* Sc₃FeO in Pm3̄m, No. 221: PET-OMat-S (machine-learned potential) (remark: without LO-TO splitting) highest phonon wavenumber at q = 0 (without LO–TO splitting) 433 1/cm
* Mg3CdO4 in Pmmm, +0.75% uniaxial strain along [100]: DFT (PBEsol) (remark: without LO-TO splitting) highest phonon wavenumber at q = 0 (without LO–TO splitting) 559 1/cm